Simulation summary

When Ga2AlBN4 (P-42m) is calculated with GW (G₀W₀@r2SCAN), the computed smallest valence-to-conduction band gap at the same k-point is 4.424 eV. We ran MS2 on Zr3Sn (Pm-3m) and found that its DOS within ~0.2 eV of EF is 1.207 states/eV per atom and its mean Fermi speed is 3.049 10⁵ m/s. We ran r2SCAN-L on AlZn₂ (P3̄m1) (remark: doubtful: the k-mesh, or the interpolation on it, may be too coarse) and found that its DOS within ~0.2 eV of EF is 0.227 states/eV per atom. We ran AK13 on Ac₃H₃LiNa₂Sb₃ (R32) and found that its electron band mass is 0.33 mₑ. We ran PET-OMAD-S (machine-learned potential) on AlAsGa₃Sb₃ (P3m1) and found that its enthalpy of formation is -0.14 eV per atom. When SrTiO3 (R-3) is calculated with LDA+U, the average ε∞ is 4.497, the polarization-averaged long-wavelength refractive index is 2.120 and the Δn (ne − no) is -0.184. In the lab, SrTiO3 (Pm-3m) shows an electronic permittivity of 6.2 (from n squared) and a refractive index of 2.49 (average index, visible). In the lab, SrTiO3 (phase not stated) shows a size of the birefringence of 0.0024 (single crystal, fully 18O-substituted, approximate low-temperature maximum, under 1.40 kV/cm along [110], rotating analyzer). When BeMgSe₂ (I4̄2d) is calculated with r²SCAN, the ρ_calc is 3.722 g/cm3, the mean nearest-neighbor separation is 2.336 Å, the a is 5.644 Å, the cell parameter along the c axis is 10.71 Å and the average Mg-site bond length (4 nearest neighbors) is 2.565 Å. When AuMg₂N (R3m) is calculated with r2SCAN+rVV10 (remark: doubtful: it includes the strain energy of another functional's geometry), the enthalpy of formation is -0.72 eV per atom. When CdPt₂ (P3̄m1) is calculated with r²SCAN, the basal-plane ρe-ph at room temperature is 5.282 μΩ·cm, the 300 K lattice-scattering resistivity along c is 12.54 μΩ·cm, the electron-phonon mass enhancement parameter λ is 0.226 and the electronic MFP λe (T = 300 K) is 15.93 nm. We ran GGA-PBEsol on Au₂Mg₂Y (I4/mmm) and found that its volume is 20.9 A^3/atom. When SnSi3 (P3m1) (-2% uniaxial strain along [0001]) is calculated with r²SCAN, the average lateral strain is 0.313 %. We ran SevenNet-0 (machine-learned potential) on Au₂CuInNi (P3m1) and found that its enthalpy of formation is 0.08 eV per atom. We ran LDA on CGa₂Ti₆ (P4/mmm) (-1% strain applied along the [001] axis) and found that its volume is 14.2 A^3/atom. We ran GGA-PBEsol on SrTe₃ (P4/mbm) and found that its enthalpy of formation is -0.81 eV per atom. We ran GGA-PBEsol on NbNi₂ (P6/mmm) and found that its enthalpy of formation is -0.17 eV per atom. We ran HSE on AgAu₂Sn₂ (P3m1) (with the lattice vectors of Pd₂AgSn₂) and found that its computed band gap is 0.00 eV.